| Crystal | System | Functional | Remark | Result |
|---|---|---|---|---|
| non-crystalline In–Ga–Zn oxide with [In]:[Ga]:[Zn] = 2:1:1 | O atom (bonded to 2 In, 1 Ga and 1 Zn; to 1 In, 1 Ga and 1 Zn without the defect; 3.57 Å from the defect) at an O vacancy holding one H (charge -1; as H on metal; the missing O was bonded to 2 In and 2 Zn; nearest metals Zn at 1.5 Å, Zn at 2.1 Å, In at 2.5 Å, In at 2.5 Å and In at 2.9 Å) | LAK on r²SCAN geometries | such values missed their lab check; a learned potential made the glass; it may ionize in a larger cell; metals trap two of the electrons, and in HSE06 such forms are almost never as stable as charge +1; includes a lasting rearrangement of the glass | quadrupole coupling C_Q of ¹⁷O -2.92 MHz |
| adsorbed SiH4 on a bare α-MoO3 (010) surface | non-dissociative adsorption, θ = 0.77 nm⁻² | r²SCAN+rVV10 | at best metastable, as a reacted form is lower in r2SCAN+rVV10 | net Bader charge on the adsorbate 0.03 e; vacuum level shift on adsorption -0.07 eV |